{"formula": "(2×2)-O/Ru(0001) (0.25 ML, hcp hollow)", "case": "C atom (bonded to 3 H and N; one of 3 alike) of intact adsorbed AlH3(NMe3), surface concentration Γ = 0.99 nm⁻²", "xc": "r2SCAN ΔSCF on r2SCAN+rVV10 geometries", "remark": "not checked against measurements; at best metastable, as a reacted form is lower", "initial-state part of the C 1s shift (relative to C bonded to 3 H and N in gaseous AlH3(NMe3), after adding the adsorbate-free surface's work function) [eV]": 0.28}
{"formula": "bare TiN (100) substrate", "case": "C atom (bonded to 3 H and Si; one of 3 alike) of intact adsorbed SiMe3(NMe2), surface concentration Γ = 0.86 nm⁻²", "xc": "r2SCAN ΔSCF on r2SCAN+rVV10 geometries", "remark": "not checked against measurements", "ΔBE_initial(C 1s) vs. C bonded to 3 H and Si in Me3SiNMe2(g), with Φ of the adsorbate-free surface added [eV]": 0.88}